First-principles data

Q: What does DFT (PBEsol) give for Cu$_{3}$CdMg$_{2}$O$_{6}$ in No. 155?
A: The DOS within ~0.4 eV of E$_{F}$ is 0.448 states/eV per atom.

Q: What does HSE03 give for VTa$_{3}$O$_{10}$ in No. 6 ((001)-plane biaxial strain: +1.2%)?
A: The calculated minimum direct energy gap is 2.875 eV.